According to HSE06, As substituting for Te (site 1 of 2) in Ag2Ga2STe3 (C2) (1 in 12) (remark: doubtful: it includes the strain energy of another functional's geometry) has a substitution energy of 1.20 eV. According to r²SCAN, a P_Mg center in rock-salt MgSe (1/16 substitution) has a cell spin magnetic moment of 0.999 μ_B and a maximum local spin moment of 0.347 μ_B. According to r2SCAN-L, Ti2Au (I4/mmm) has a density of states within about 0.2 eV of the Fermi energy of 0.513 states/eV per atom and a mean carrier speed at the Fermi energy of 3.747 10⁵ m/s. At the r²SCAN level, NiGeO3(0001) surface (R-3) (thickness t = 13.6 Å) shows a calculated energy gap of 1.91 eV. At the r2SCAN+D3(BJ)-ATM level, a Ti_Sc center (site 1 of 3) in Sc3GaAl4N8 (Cm) (1/6 substitution) shows a substitution energy of 1.35 eV. At the vdW-DF3-opt1 level, a Pb_Si center in CaCu6Si2 (P4/mmm) (1/8 substitution) shows a density of states within about 0.4 eV of the Fermi energy of 0.301 states/eV per atom. According to PBEsol, a Ga_Zn center (next to 4 S) in Mg2Zn2S3Se (R3m) (1/8 substitution) (remark: doubtful: the moment doesn't fit the electron count, so bands are partly filled on this k-mesh) has a cell spin magnetic moment of 0.677 μ_B and a maximum local spin moment of 0.156 μ_B. At the r²SCAN level, a Ni_Co center (site 1 of 2) in Co3C2Se2O10 (C2/m) (1/6 substitution) shows a calculated largest spacing between adjacent energy levels near the Fermi level of 1.350 eV and a calculated energy separation between the highest filled and lowest empty states of 1.350 eV. At the BEEF-vdW level, LaYSbBi (R3m) shows an E_f of -1.06 eV atom⁻¹. At the HSE06 level, P substituting for As (site 1 of 2) in Al5As2Sb3 (Cm) (1 in 6) shows a calculated largest spacing between adjacent energy levels near the Fermi level of 1.641 eV and a calculated energy separation between the highest filled and lowest empty states of 1.641 eV. At the HSE06 level, IrNiO4 (P2/c) shows a maximum local spin moment of 1.463 μ_B. According to r2SCAN+rVV10, Fe substituting for Rh in Ir2Rh (Immm) (1 in 9) (remark: doubtful) has a cell spin magnetic moment of 2.478 μ_B. At the PBEsol level, Ba4TiCoO8 (Cmmm) shows an average volume per atom of 14.4 Å3/atom. According to r²SCAN, Ta3W4Mo(110) surface (P4/mmm) (thickness t = 11.3 Å) has an E_surf of 3.21 J m⁻². At the rVV10 level, Ti6CN3(001) surface (P2_1/m) (thickness t = 8.3 Å) shows a work function of 3.88 eV. At the r²SCAN level, Fe2IrRh6(001) surface (C2/m) (thickness t = 12.9 Å) shows a density of states within about 0.2 eV of the Fermi energy of 1.173 states/eV per atom, a spin polarization near the Fermi level of 15.69 % and a maximum local spin moment of 3.311 μ_B. According to HSE06+D3(BJ), W2Mo3S9Se (Cm) has an electron band mass of 0.60 mₑ. According to PBEsol, a neutral V_Ir center (site 1 of 2) in Mg2Ir3Zn3 (Amm2) (supercell size: 24 atoms) has a density of states within about 0.4 eV of the Fermi energy of 0.464 states/eV per atom. According to r²SCAN, a neutral O vacancy (next to 1 W) in WO3 (P63/mcm) (24-atom cell) has a largest displacement of a host atom of 0.610 Å. According to r²SCAN, Mn2FeSn(110) surface (F-43m) (thickness t = 6.3 Å) has an E_surf of 1.10 J m⁻². At the HSE06 level, AuCu5(010) surface (Cmmm) (thickness t = 11.0 Å) (remark: doubtful) shows a density of states within about 0.2 eV of the Fermi energy of 0.212 states/eV per atom. According to r²SCAN, Ti substituting for Sn in delta-AuSn (P63/mmc) (6.25% Ti) has a lattice parameter a of 4.336 Å, a c lattice constant of 5.603 Å and a per-atom volume change ΔV/V0 of -1.026 %. At the r²SCAN level, an As_N center in Zn4P6N12Se (I-43m) (1/24 substitution) shows a lattice parameter a of 8.315 Å, a doped-site bond distance d_avg, averaged over the 2 nearest neighbours of 2.173 Å and a per-atom volume change ΔV/V0 of 3.252 %. At the r²SCAN level, Cr3Ru(110) surface (P4/mmm) (thickness t = 8.0 Å) (remark: doubtful) shows a magnetization M of 0.52 μB per atom. According to HSE06, a neutral Ni_i center in trigonal BaSi2 (supercell size: 54 atoms) has a density of states within about 0.4 eV of the Fermi energy of 0.222 states/eV per atom. At the SevenNet-l3i5 (machine-learned potential) level, a neutral Ir_W center in W6IrCo (Pm-3) (pure-element reservoirs, 32-atom supercell) shows a ΔEf of -0.02 eV. At the HSE06 level, the (110) surface of RbIn4I5 (I4/m) (7.7 Å film) shows a conduction band minimum below the vacuum level of 2.50 eV. At the r²SCAN level, LaGe5 (Immm) shows a density of states within about 0.4 eV of the Fermi energy of 0.394 states/eV per atom. According to HSE06, a neutral Bi-on-Ta antisite in Ba2BiTaO6 (R-3) (40-atom cell, from the pure elements) (remark: doubtful: it includes the strain energy of another functional's geometry) has a ΔEf of 7.86 eV. According to PET-OMat-S (machine-learned potential), Ga2Al2Te5Se (P1) has a Hill shear modulus of 13.03 GPa, a Young's modulus E in the Hill approximation of 32.24 GPa, a highest Γ-point phonon frequency of the simulation cell of 341.7 1/cm, a ΔH_mix relative to GaAlTe3 (Cc) and GaAlSe3 (Cc) of 1.524 meV atom⁻¹, a VRH Poisson's ratio of 0.238 and a longitudinal wave speed cL in a polycrystal of 2.824 km s⁻¹. According to PBEsol, CoPt2O6(10-11) surface (P-31m) (thickness t = 12.0 Å) (remark: doubtful) has an E_surf of 0.98 J m⁻². At the HSE06 level, Ag substituting for Pb (6-fold site) in Pb3O4 (P42/mbc) (1 in 12) (remark: doubtful: it includes the strain energy of another functional's geometry) shows a substitution energy of 4.51 eV.